Calculated properties

Task: estimate the r2SCAN+rVV10 result for C5H2BrI2N (No. 62).
Answer: minimum C–H interatomic distance 1.08 Å, minimum C–N interatomic distance 1.33 Å, closest C–C contact distance 1.39 Å, minimum C–Br interatomic distance 1.88 Å and minimum C–I interatomic distance 2.09 Å